Calculated properties

At the r2SCAN+SOC level, a Hf atom occupying a La lattice site (HfLa) (site 1 of 2) in La3TiPd12 [P4/mmm] (1 in 6) shows a ΔE_sub of -0.22 eV.